Computed values

A Ba substitutional on Ga in β-Ga2O3 (#12) (Ga(tet) site, q = -1, N_defect = 1e20 cm^-3, T = 300 K, BTE-RTA, no scattering by free carriers) was studied in HSE06 (partly with r2SCAN force constants) + T-matrix and Boltzmann transport (remark: the same calculation in r2SCAN missed its lab check on dopants that give free carriers; the defect's scattering is probably a little low), where its phonon frequency at 50% thermal conductivity accumulation equals 2.3 THz and its phonon mean free path Λ corresponding to a normalized cumulative thermal conductivity of 50% equals 27 nm.
A F substitutional on C in 3C-SiC (#216) (q = +2, S = 1/2, n_def = 1 × 10²⁰ cm⁻³, T = 300 K, RTA solution, no scattering by free electrons or holes) was studied in PBEsol (partly with r2SCAN force constants) + T-matrix and Boltzmann transport (remark: the same calculation in r2SCAN missed its lab check on dopants that give free carriers; the defect's scattering is probably a little low; leaves out scattering by the defect's spin or reorientation; may not be converged in the phonon mesh; from a small supercell, whose images affect the defect strongly; rough, as an atom is too loosely held to be harmonic), where its phonon frequency at 50% thermal conductivity accumulation equals 4.3 THz and its phonon mean free path Λ corresponding to a normalized cumulative thermal conductivity of 50% equals 300 nm.
An interstitial Al atom in rutile GeO2 (BTE-RTA, T = 300 K, q = +3, n_def = 1e20 cm⁻³, carrier-phonon scattering not included) was studied in PBEsol (partly with r2SCAN force constants) + T-matrix and Boltzmann transport (remark: the same calculation in r2SCAN missed its lab check on dopants that give free carriers; the defect's scattering is probably a little low), where its phonon frequency at 50% thermal conductivity accumulation equals 3.3 THz and its phonon mean free path Λ corresponding to a normalized cumulative thermal conductivity of 50% equals 48 nm.
A Rh substitutional on In in ZnInGaO4 (#160) (BTE-RTA at 300 K, ordered configuration, neutral defect density 1 × 10^20 cm^-3) was studied in PBEsol (partly with r2SCAN force constants) + T-matrix and Boltzmann transport (remark: the same calculation in r2SCAN missed its lab check; the real, disordered material conducts heat much less well), where its phonon frequency at 50% thermal conductivity accumulation equals 1.6 THz and its phonon mean free path Λ corresponding to a normalized cumulative thermal conductivity of 50% equals 190 nm.
An interstitial Co atom in c-Si (within the relaxation time approximation at 300 K, 1 × 10^20 defects per cm^3, each with charge +1 and 2 unpaired electrons, no scattering by free carriers) was studied in PBEsol (partly with r2SCAN force constants) + T-matrix and Boltzmann transport (remark: the same calculation in r2SCAN missed its lab check on dopants that give free carriers; leaves out scattering by the defect's spin or reorientation; sensitive to a small gap between the defect's levels), where its phonon frequency at 50% thermal conductivity accumulation equals 1.5 THz and its phonon mean free path Λ corresponding to a normalized cumulative thermal conductivity of 50% equals 1500 nm.
A La substitutional on B in BN (#216) (BTE-RTA, T = 300 K, q = +2, n_def = 1e20 cm⁻³, carrier-phonon scattering not included) was studied in r2SCAN + T-matrix and Boltzmann transport (remark: this method missed its lab check on dopants that give free carriers; the defect's scattering is probably a little low), where its phonon frequency at 50% thermal conductivity accumulation equals 12 THz and its phonon mean free path Λ corresponding to a normalized cumulative thermal conductivity of 50% equals 80 nm.
C on Al's site in AlSb (F-43m) (charge -1, no free-carrier scattering, 1e20 defects/cm³, 300 K, relaxation-time approximation) was studied in r2SCAN + T-matrix and Boltzmann transport (remark: this method missed its lab check on dopants that give free carriers; the defect's scattering is probably a little low), where its phonon frequency at 50% thermal conductivity accumulation equals 1.5 THz and its phonon mean free path Λ corresponding to a normalized cumulative thermal conductivity of 50% equals 180 nm.